DFT (PBEsol) predicts that Na<sub>2</sub>Fe<sub>3</sub>P<sub>2</sub>Cl<sub>2</sub> in C2/c has a mean first-shell distance at the Fe site of 2.387 Å.